Computed values

Crystal  Space group  System  Theory  Remark  Formation energy [eV atom⁻¹]  lab value
zinc-blende TaN  F-43m  -  optB86b-vdW  -  -0.82  TaN (hexagonal): formation enthalpy = -251 kJ/mol (298 K)
MgZnO2 (magnesium zinc oxide)  P3m1  -  DFT-LDA  -  -2.19  -
Ge2SnN4  Pm  -  DFT (PBE)  doubtful: it includes the strain energy of another functional's geometry  0.17  -
VAlO3  R-3  -  DFT (PBE)  doubtful: it includes the strain energy of another functional's geometry  -2.60  -
CsSnClI2  Pmmm  -  DFT (PBE)  -  -1.18  -
Ba3HfTi2O9 (barium hafnium titanium oxide)  P4/mmm  -  DFT (PBEsol)  -  -3.30  -
ZrHfMn  Imma  -  r2SCAN+rVV10  doubtful: it includes the strain energy of another functional's geometry  0.12  -
InAlO3 (indium aluminum oxide)  R3c  -  MACE-MPA-0 (machine-learned potential)  -  -2.39  -
Fe3RhN (iron rhodium nitride)  Pm-3m  -  PET-OMat-S (machine-learned potential)  -  -0.09  -
anti-CdI2-type Ti2O  -  -  DFT-LDA  -  -2.12  -
K3Li2VF9  Amm2  -  PBE+U  -  -2.98  -
KNaH2S2  Pm  -  DFT (PBE)  -  -0.71  -
hexagonal Ni2Si  -  -  DFT (PBEsol)  -  -0.59  Ni2Si (Pnma): formation enthalpy = -33.6 kcal/mol (298 K)
Mg4CdZnO6 (magnesium cadmium zinc oxide)  P-3m1  -  DFT (PBE)  -  -2.09  -
Ca-Au-Al compound Ca6AuAl  C2/m  -  DFT (PBE)  -  -0.20  -
Cd6S3SeTe2  P3m1  -  RPBE  doubtful: it includes the strain energy of another functional's geometry  -0.47  -
NiAs-type TiS  -  -  DFT-LDA  -  -1.78  formation enthalpy = -65 kcal/mol (298 K)
TiVC2 (titanium vanadium carbide)  P4/mmm  -  MACE-MPA-0 (machine-learned potential)  -  -0.71  -
KLaRuO4 (potassium lanthanum ruthenium oxide)  I4mm  -  DFT (PBEsol)  -  -2.04  -
Fe3CoNi2  P3m1  -  MS2  doubtful: it includes the strain energy of another functional's geometry  0.08  -
Sc-Ti-Ta-Ga compound ScTi4TaGa8  C2/m  -  DFT (PBEsol)  doubtful: it includes the strain energy of another functional's geometry  -0.46  -
Ba3ZrHf2O9 (barium zirconium hafnium oxide)  P4/mmm  -  r2SCAN meta-GGA  -  -3.72  -
Pd2Ni2GeSi3  Pm  -  DFT (PBE)  doubtful: it includes the strain energy of another functional's geometry  -0.41  -
CdHg4S5  R3m  -  DFT (PBEsol)  -  -0.26  -
InGaAl2P4 (indium gallium aluminum phosphide)  P3m1  P3m1-type order, 10% pairs of dissimilar atoms  MACE-MPA-0 (machine-learned potential)  -  -0.45  -
TaSbO5  I4mm  -  DFT (PBE)  -  -1.91  -
TiHfSi4 (titanium hafnium silicide)  F222  -  DFT (PBE)  -  -0.51  -
Mg4VN4 (magnesium vanadium nitride)  P-43m  -  optB88-vdW  doubtful: it includes the strain energy of another functional's geometry  -0.73  -
TaW2N3 (tantalum tungsten nitride)  P-62c  -  MACE-MPA-0 (machine-learned potential)  -  -0.52  -
Ti3S2Se2Te2  C2/m  -  r2SCAN+rVV10  doubtful: it includes the strain energy of another functional's geometry  -1.23  -
AuInTe2 (gold indium telluride)  P3m1  -  PBE+D3(BJ)  doubtful: it includes the strain energy of another functional's geometry  -0.08  -
GeV3C3Sn  P3m1  -  r2SCAN meta-GGA  doubtful: it includes the strain energy of another functional's geometry  0.19  -